DFT results

r2SCAN+rVV10 predicts that the band of the Si-O stretch of OH bonded to Si (mixed with the bend of OH bonded to Si; motion of the slab's own bonds; the higher in wavenumber of 2 such; 2 modes per cell) at the reacting site after the step O-H* + Hf(MeCp)2Me(OMe) → O-Hf(MeCp)2Me* + MeOH on α-cristobalite SiO2(101) with 4.9 single silanols per nm² (1.6 nm² cell) (remark: such values missed their lab check in r2SCAN+rVV10; the product may have lower forms) has an ω_harm (intensity-weighted mean) of 969 cm-1 and a harmonic wavenumber after deuteration (H → D) of 911 cm-1.
HSE06-D3(BJ) predicts that the band of the O-H stretch of hydrogen-bonded OH bonded to Si (one mode per cell) at the reacting site after the step O-H* + HfCl4 → O-HfCl3* + HCl on β-Si3N4(0001) with 6.0 OH and 6.0 NH per nm² (1.5 nm² cell) (remark: such values missed their lab check in r2SCAN+rVV10; the product may have lower forms) has a harmonic vibrational wavenumber ν̃ of 3746 cm-1.